Computed values

a mean-field microkinetic model on r2SCAN+rVV10//rev-vdW-DF2 (worse than guessing on published processes) gives a Rh(111) substrate under thermal ALD cycles of Rh(MeCp)(chd) followed by O₃ (doses: 10 Pa for 2 s then 100 Pa for 10 s, with 5 s purges, chd: 1,3-cyclohexadiene) (remark: this model missed its lab check; the model has no sink for the precursor's carbon, so any that stays limits growth; the slab's lower magnetic state isn't used; no growth of Rh, with solid RhO2 favoured; that may be false, as this functional puts deposition too far uphill) a net number of Rh atoms deposited per unit area per cycle at 100 °C of 0.00 atoms/nm².